Computed values

crystal, space group, functional, r2SCAN electronic dielectric constant ε∞
Ca3GaAs3, Pnma, "r²SCAN, on the structure from r²SCANh", 9.42
Ti6Na2O13, "C2/m, no. 12", "r²SCAN, on the structure from r²SCANh", 4.77